Crystal, Space group, Functional, Result
Y5CaTe6, "C2/m, #12", r²SCAN+rVV10, n(Y 4d) per atom summed over filled states 2.3; n(Te 5s) per atom summed over filled states 1.6; occupied Te 5s band center relative to the Fermi level -12.92 eV; n(Te 5p) per atom summed over filled states 4.6; occupied Te 5p band center relative to the Fermi level -4.59 eV
VIrGa, Cmcm, r2SCAN, DOS(E_F) 0.50 per eV per atom
La5ON4, "Immm, #71", r2SCAN, La-5d N(E_F) per eV per La atom 0.29; La-4f N(E_F) per eV per La atom 0.033; O-2p N(E_F) per eV per O atom 0.017; N-2p N(E_F) per eV per N atom 0.038
GaSc3B4, "Pmmm, #47", r2SCAN, ⟨q_Bader⟩(Sc) 1.53 e; ⟨q_Bader⟩(Ga) -0.91 e; ⟨q_Bader⟩(B) -0.92 e